Q: What does r2SCAN+rVV10 give for a free-standing (011) film of 8 cation layers cut from monoclinic (P21/c) ZrO2 (with 3 × (O replaced by NH) on each face per 38 Å² cell) (remark: not checked against measurements)?
A: The mean cation Bader charge in cation layer 1 (counted from the surface, mean of both faces) is 2.52 e, the mean cation Bader charge in cation layer 2 (counted from the surface, mean of both faces) is 2.60 e, the mean cation Bader charge in cation layer 3 (counted from the surface, mean of both faces) is 2.66 e and the mean cation Bader charge in cation layer 4 (counted from the surface, mean of both faces) is 2.67 e.

Task: estimate the ωB97M-V//ωB97X-D3(BJ) result for the gas-phase dissociation TaCl4(OiPr)⁻ → TaCl4⁻ + OiPr (remark: not checked against measurements; a ground state's spin is unsure).
Answer: dissociation energy at 0 K 4.42 eV

Q: What does HSE06 on r2SCAN geometries give for an O atom (bonded to 2 In and 2 Ga; 3.99 Å from the defect) at interstitial H (charge -1; as a hydroxyl; nearest metals Zn at 2.3 Å, Ga at 2.4 Å, Ga at 2.4 Å, In at 2.8 Å and In at 3.2 Å) in amorphous In-Ga-Zn-O (In:Ga:Zn = 1:3:2) (remark: such values missed their lab check; a learned potential made the glass; metals trap two of the electrons, and in HSE06 such forms are almost never as stable as charge +1; includes a lasting rearrangement of the glass)?
A: The quadrupole coupling C_Q of ¹⁷O is -1.55 MHz.

Task: estimate the ωB97M-V//ωB97X-D3(BJ) result for the gas-phase ion-pair formation e⁻ + IrCl(NH2) → IrCl⁺ + NH2⁻ + e⁻ (remark: not checked against measurements; a ground state's spin is unsure).
Answer: thermochemical threshold energy at 0 K 11.72 eV

Q: What does PBE0-D3(BJ)//ωB97X-D3(BJ) give for the gas-phase dissociative ionization e⁻ + RhMeCl2 → RhCl2⁺ + CH3 + 2 e⁻ (remark: not checked against measurements; a ground state's spin is unsure)?
A: The thermochemical threshold energy at 0 K is 11.94 eV.

Q: What does ωB97M-V//ωB97X-D3(BJ) give for the gas-phase unimolecular decomposition of the Al(GeH3)Cl2 cation to Al(GeH3)Cl + Cl⁺ (remark: not checked against measurements)?
A: The dissociation energy at 0 K is 8.58 eV.

Q: What does r2SCAN+rVV10 give for Pd/1T-HfS2 monolayer with one upper-face S monovacancy (one Pd atom, no substrate) (remark: not checked against measurements)?
A: The barrier to pass through the sheet from where it lands (from above) is 2.73 eV and the barrier to pass through the sheet from where it lands (from below) is 1.10 eV.

Task: estimate the harmonic transition-state theory on RPBE//rev-vdW-DF2 result for the reaction Cu(hfac)(cod)* + H* → Cu(cod)* + Hhfac* on Al-terminated θ-CuAl2(001) (Hhfac: hexafluoroacetylacetone (enol), cod: 1,5-cyclooctadiene, hfac: hexafluoroacetylacetonate) (remark: the barrier may be far too high, as the path may not begin at the reactant's lowest pose; only an estimate, as no saddle converged).
Answer: log10 of the backward rate constant in s⁻¹ (300 °C, per site at unit coverages) 0.4

Task: estimate the GGA-PBEsol result for the band of the Si-H stretch of SiH bonded to three C (12 modes per cell) on 4H-SiC(0001), with one H on each top Si atom (1.0 nm² cell) (remark: not checked against measurements).
Answer: infrared intensity (per cell, field normal to the surface) 150 km/mol

Task: estimate the harmonic transition-state theory on r2SCAN+rVV10//rev-vdW-DF2 result for the Cl ligand transfer (C5H5)TiCl3(a) + AlCl2(a) → (C5H5)TiCl2(a) + AlCl3(a) on the γ-TiAl(110) facet terminated by aluminum (remark: the same calculation in rev-vdW-DF2 missed its lab check on barriers; the energy of spin polarization is rev-vdW-DF2's; the program warned about an electronic state; the saddle is only one stage's, and another may be higher; a lower minimum lies just before the saddle; DFT didn't follow the whole path; the slab's lower magnetic state isn't used).
Answer: log10 of the forward rate constant in s⁻¹ (200 °C, per site at unit coverages) 10.7, log10 of the forward rate constant in s⁻¹ (300 °C, per site at unit coverages) 11.0 and log10 of the forward rate constant in s⁻¹ (400 °C, per site at unit coverages) 11.1

Q: What does rev-vdW-DF2 give for cyclo[CCCH2CH2CCCH2CH]* → cyclo[CCCH2CHCCCHCH2]* + H* on Ir(211) (remark: this method missed its lab check)?
A: The activation barrier from the adsorbed reactant is 0.77 eV.

Q: What does HSE06-D3(BJ)//r2SCAN+rVV10 with a ωB97M-V cluster correction give for the reaction SnCl4(g) → SnCl3* + Cl* (dissociative adsorption) at two bonded surface atoms (bare Ge and bare Ge) on H-terminated Ge(110) except at the reaction site (1.36 nm² simulation cell) (remark: not checked against measurements)?
A: The reaction energy (from the separated reactants to the product) is -2.60 eV.

Task: estimate the optB88-vdW//rev-vdW-DF2 result for the reaction Ru(CH2CHCHCH2)* → Ru(CH2CHCHCH)* + H* on Ru(0001) (remark: the same calculation in rev-vdW-DF2 missed its lab check).
Answer: activation barrier from the adsorbed reactant 0.40 eV

Task: estimate the HSE06 hybrid DFT result for the Ge_Si-N_Si complex in Si (charge 0, spin 1/2, about C3v symmetry, nucleus: Si with 3 Si at 2.34 to 2.35 Å and 1 Ge at 2.37 Å, 2.37 Å from the atom with the most spin, mean of 3 alike) (remark: sensitive to the k-mesh; the isotropic part lacks core polarization).
Answer: principal ²⁹Si hyperfine value (smallest in size) 0.64 MHz, principal ²⁹Si hyperfine value (middle in size) 7.56 MHz and principal ²⁹Si hyperfine value (largest in size) 9.19 MHz

Task: estimate the r2SCAN meta-GGA result for a Ga atom (bonded to 5 O; to 4 O without the defect; 3.79 Å from the defect) at an O vacancy (charge +2; the missing O was bonded to 1 Ga and 2 Zn; nearest metals Zn at 2.0 Å, Zn at 2.0 Å, Ga at 2.6 Å, Ga at 2.9 Å and In at 3.7 Å) in non-crystalline InGaZnO4 (remark: such values missed their lab check; a learned potential made the glass; includes a lasting rearrangement of the glass; the sign means little, as η is near 1).
Answer: quadrupole coupling C_Q of ⁷¹Ga 22.0 MHz and field-gradient asymmetry η 0.97

Q: What does GGA-PBEsol give for tetragonal PdLi2H2 (space group I4/mmm, no. 139) (after r2SCAN structural relaxation)?
A: The ballistic conductance per area (across the (001) plane) is 0.0691 ×10¹⁵ S/m², the ballistic conductance per area (across the (100) plane) is 0.273 ×10¹⁵ S/m², the ballistic conductance per area (across the (110) plane) is 0.274 ×10¹⁵ S/m², the ballistic conductance per area (across the (101) plane) is 0.262 ×10¹⁵ S/m² and the ballistic conductance per area (across the (111) plane) is 0.269 ×10¹⁵ S/m².

Q: What does r2SCAN + Boltzmann transport give for L12 Al3Lu(111) with 8.3 O atoms per nm², deposited at random and annealed (mean of 2 samples, 120 Å² surface cell) (remark: this method missed its lab check on pure metals)?
A: The diffuseness 1 - p of electron scattering (share of drift momentum lost, 0 if specular) is 0.831 and the added resistivity times thickness per surface of a thick film is 18.25 μΩ cm nm.

Task: estimate the r2SCAN+rVV10//rev-vdW-DF2 result for the reaction WO2I* → WOI* + O* on Si-terminated tetragonal WSi2(112) (remark: this method puts whole depositions too far uphill; the surface itself rearranges).
Answer: reaction energy (each species adsorbed separately) 0.00 eV

Q: What does transition-state theory on r2SCAN+rVV10 give for the reaction NH2* + H* → NH3(g) (recombinative desorption) at an adatom and the nearest rest atom (N-H and In-NH2) on otherwise H-covered InN(0001)-2×2 with N adatoms (1.30 nm² cell) (remark: this method missed its lab check on barriers; the products lie above the transition state)?
A: The log10 of the rate constant of crossing the barrier in s⁻¹ (400 °C) is -0.5, the log10 of the rate constant of crossing the barrier in s⁻¹ (550 °C) is 1.9 and the log10 of the rate constant of crossing the barrier in s⁻¹ (700 °C) is 3.7.

Task: estimate the r2SCAN+rVV10 with HSE06 band edges result for Ta_Zn in ZnTe (remark: a charge may not be stable; such peaks were too low in GaN).
Answer: emission peak if radiative (hole capture at charge 0) 1.43 eV

Task: estimate the HSE06 (relaxed in HSE06) result for an O vacancy in amorphous In-Ga oxide (In:Ga = 3:1) (180-atom sample no. 3, Fermi level at the conduction band minimum, against ½O2) (remark: a learned potential made the glass; not checked against measurements).
Answer: formation energy at the most stable site (charge +2) 1.72 eV and formation energy at the most stable site (charge 0) 2.46 eV

Q: What does scalar-relativistic MP2 give for a neutral Ti atom interacting with a neutral Y atom in vacuum (lowest electronic state found, unrestricted calculation) (remark: less sure, as one determinant describes the pair poorly; unlike r2SCAN's)?
A: The net number of unpaired spins (2 Å apart) is 3 and the net number of unpaired spins (2.2 Å apart) is 1.

Q: What does GGA-PBEsol give for non-crystalline Sc80Al20 (formed by rapid cooling of the melt) (remark: a learned potential made the glass)?
A: The density of states at the Fermi level is 1.4 states/(eV atom).

Q: What does r2SCAN ΔSCF on r2SCAN+rVV10 geometries give for an O atom (in CO; bonded to C, and to 2 Mo of the surface) of the adsorbed product of the step Ru(dmbd)(CO)3 → Ru(dmbd)(CO)2* + CO* (dmbd = 2,3-dimethylbutadiene) on bare Mo(110) (coverage 0.89 per nm²) (remark: not checked against measurements; the product may have lower forms)?
A: The core-level O 1s binding-energy shift (relative to O bonded to C in gaseous Ru(dmbd)(CO)3, after adding the adsorbate-free surface's work function) is -2.94 eV, the initial-state part of the O 1s shift (relative to O bonded to C in gaseous Ru(dmbd)(CO)3, after adding the adsorbate-free surface's work function) is 0.20 eV and the final-state (screening) part of the O 1s shift (relative to O bonded to C in gaseous Ru(dmbd)(CO)3, after adding the adsorbate-free surface's work function) is -3.14 eV.

Q: What does optB88-vdW//rev-vdW-DF2 give for HiPr-amd adsorbed on Cu(111) (HiPr-amd: N,N'-diisopropylacetamidine) (remark: the same calculation in rev-vdW-DF2 missed its lab check)?
A: The adsorption energy (negative if bound) is -1.24 eV and the formation energy (against CH4(g), NH3(g) and H2(g)) is 5.39 eV.

Task: estimate the r2SCAN meta-GGA result for a freestanding 2.28 nm (001) film of tetragonal TaP (space group I4_1md, no. 109) (asymmetric slab of 16 atomic layers, Ta-terminated top surface) (remark: magnetic here, unlike the bulk, perhaps spuriously; functionals differ widely on its moments).
Answer: density of states at the Fermi level 0.259 states/(eV atom)

Task: estimate the transition-state theory on HSE06-D3(BJ)//r2SCAN+rVV10 result for tetrakis(dimethylamido)hafnium adsorbed on a full inhibitor layer of methoxytrimethylsilane (bound by SiMe3(OMe) + H* → SiC3H9* + CH4O; 2.5 per nm²) on OH-terminated amorphous HfO2 (6.7 OH nm⁻²) (1.19 nm² periodic slab, gas held at 10 Pa) (remark: not checked against measurements; one patch of a glass that a learned potential made; with estimated vibrations).
Answer: log10 of the equilibrium fractional coverage by the intact molecule, ignoring reactions (250 °C) -6.3

Q: What does r2SCAN with HSE06 band edges give for Ru_Ti in cubic TiSrO3 (best-case growth conditions for incorporation, μ_Ru = 0 eV and μ_Ti = -6.88 eV with the elemental standard states as zero) (remark: not checked against measurements)?
A: The formation energy with Fermi level in mid gap is -0.45 eV.

Q: What does r2SCAN meta-GGA give for a Zn atom (bonded to 5 O; 3.56 Å from the defect) at an O vacancy holding one H (charge +1; as H on metal; the missing O was bonded to 1 In, 1 Ga and 2 Zn; nearest metals Ga at 1.9 Å, Zn at 2.0 Å, Zn at 2.4 Å, In at 2.8 Å and Zn at 3.6 Å) in amorphous In-Ga-Zn oxide (In:Ga:Zn = 1:3:6) (remark: not checked against measurements; a learned potential made the glass; without the cell's charged background, about 0.2 eV higher per unit of positive charge; with the core hole its sign may differ)?
A: The initial-state Zn 1s binding-energy shift (relative to its element's mean in the defect-free film) is 0.16 eV and the initial-state Zn 1s binding-energy shift (relative to the same atom without the defect) is 0.06 eV.

Task: estimate the r2SCAN meta-GGA result for N_i at the (113) twin boundary in TiSi2 (C54) (1.4 solutes/nm², a < b < c setting).
Answer: shortest N-Si distance 1.82 Å, shortest N-Ti distance 1.99 Å, Bader charge of the N solute -2.06 e and expansion normal to the boundary, relative to the clean one 0.06 Å

Q: What does DFT-LDA give for Ca/Hf co-substituted wurtzite AlN with cation-site fractions of 8.33% Ca and 8.33% Hf ((0001) film, in-plane biaxial strain +2%, a single quasi-random Al40Ca4Hf4N48 configuration) (remark: not checked against measurements)?
A: The lattice constant a is 3.249 Å and the lattice constant c is 4.905 Å.

Q: What does rev-vdW-DF2 on r2SCAN+rVV10 geometries give for one N atom on free-standing monolayer h-BN with a single N vacancy (the relaxed defect's two sides differ, and one is called the upper) (remark: barely checked against measurements)?
A: The binding energy (at its deepest site, against the free atom, positive if bound) is 12.70 eV, the energy relative to ½ N2 (at its deepest site) is -7.58 eV and the energy relative to an adatom on the pristine sheet (at its deepest site) is -12.18 eV.